Simulation summary

| Crystal | Symmetry | expt. | Method | Result |
|---|---|---|---|---|
| Tl2CuNbSe4 | C2 | - | HSE | theoretical min. direct gap 2.38 eV; crystal density 6.15 g/cc; E_compound − E_competing phases 18 meV per atom |
| Hg(SCN)Cl | Pnma | - | HSE | theoretical min. direct gap 3.55 eV |
| BaB2C4 | Ama2 | - | r²SCAN | theoretical min. direct gap 0.19 eV |
| PbLuCuSe3 | Cmcm | PbLuCuSe3 (orthorhombic): density = 8.09 g/cm³ (calculated from X-ray cell) | HSE | theoretical min. direct gap 2.15 eV; crystal density 7.97 g/cc; E_compound − E_competing phases 1 meV per atom |
| FrLaO2 | R3m | - | HSE | theoretical min. direct gap 4.31 eV; crystal density 7.48 g/cc; E_compound − E_competing phases 26 meV per atom |
| CsNbMoO6 | Cc | - | r²SCAN | theoretical min. direct gap 3.21 eV |
| OsSeS | P213 | - | HSE | theoretical min. direct gap 0.87 eV |
| TlTaBr5Cl3 | P1 | - | HSE | theoretical min. direct gap 2.81 eV; theoretical band gap including spin-orbit coupling 2.62 eV |